First-principles data

Crystal & Symmetry & Theory & net magnetization [μ_B/atom] & observed \\
\hline
CrTiF5 & C2/m & PBE & 0.00 & CrTiF5 (C2/c): saturation moment per atom = 0.254 μB (spontaneous, extrapolated to 0 K) \\